Computed values

Crystal, Space group, Theory, Calculated Eg [eV]
Hf2GeSiO8, I-4, mBJ, 6.4